Calculated properties

a mean-field microkinetic model on rev-vdW-DF2 (worse than guessing on published processes) run on Mo(EtBz)2 → O3 → H2 thermal ALD of Mo on Mo(321), doses: 10 Pa for 2 s then 100 Pa for 10 s then 100 Pa for 10 s, with 5 s purges, PhEt: ethylbenzene (remark: this model missed its lab check; every site acts as a step edge in the model; the precursor already loosens a ligand as it lands; the model has no sink for the precursor's carbon, so any that stays limits growth; saturation is unsure, as dense layers rebuild the surface; by-products leave only because the model's crowding weakens their binding; self-limited growth) finished: net Mo gain per ALD cycle at a substrate temperature of 400 °C = 17 atoms/nm²
a mean-field microkinetic model on rev-vdW-DF2 (worse than guessing on published processes) run on thermal ALD of MoSi2 on Mo/Si-terminated tetragonal MoSi2(110) from MoCl4, then SiCl4, then H2, doses: 10 Pa for 2 s then 100 Pa for 10 s then 100 Pa for 10 s, with 5 s purges (remark: this model missed its lab check; no growth of MoSi2; that may be false, as this functional puts deposition too far uphill) finished: net Mo gain per ALD cycle at a substrate temperature of 100 °C = 0.00 atoms/nm², net Si gain per ALD cycle at a substrate temperature of 100 °C = 0.00 atoms/nm², net Mo gain per ALD cycle at a substrate temperature of 200 °C = 0.00 atoms/nm², net Si gain per ALD cycle at a substrate temperature of 200 °C = 0.00 atoms/nm², net Mo gain per ALD cycle at a substrate temperature of 300 °C = 0.13 atoms/nm², net Si gain per ALD cycle at a substrate temperature of 300 °C = 0.00 atoms/nm²
a mean-field microkinetic model on optB88-vdW//rev-vdW-DF2 (worse than guessing on published processes) run on thermally activated atomic layer deposition of Mo5Si3 on the Si termination of Mo5Si3(110) by successive exposures to Mo[N(CH3)2]4, Si2Cl6 and then H2, doses: 10 Pa for 2 s then 100 Pa for 10 s then 100 Pa for 10 s, with 5 s purges (remark: this model missed its lab check; growth from the precursor alone may be false; the model has no sink for the precursor's carbon, so any that stays limits growth; self-limited growth, off the film's composition, with solid C favoured; the precursor alone deposits more if its residues can form a compound; growth that counts as self-limited may still rise with the dose) finished: net Mo gain per ALD cycle at a substrate temperature of 300 °C = 0.80 atoms/nm², net Si gain per ALD cycle at a substrate temperature of 300 °C = 0.00 atoms/nm², net Mo gain per ALD cycle at a substrate temperature of 400 °C = 7.2 atoms/nm², net Si gain per ALD cycle at a substrate temperature of 400 °C = 0.00 atoms/nm²